DFT results

compound  space group  case  functional  remark  lattice relaxation energy in charge state -2, starting from the relaxed structure of charge state -3 [eV]  S (q = -2, from the q = -3 geometry)
monoclinic GaInO4Zn  P2/m  In-site vacancy (VIn), cation-ordered model, 6-fold O-coordinated In site, mean neighbour distance 2.19 Å, spin moment 1 μB at charge -2 and 0 μB at charge -3  DFT-r2SCAN  from an extrapolated curve; such values missed their lab check  0.34  6.6